Simulation summary

Compound, Symmetry, Method, Elastic shear modulus [GPa], Young's modulus of elasticity [GPa]
Cd2Cl6Pb, P-31m, r2SCAN+rVV10, 12, 32
MnNiP2, Pmc2_1, r2SCAN+rVV10, 105, 237
AsCuHf2, P2_1/m, r2SCAN+rVV10, 91, 228
CuF9Mn2, P-3m1, r2SCAN meta-GGA, 43, 114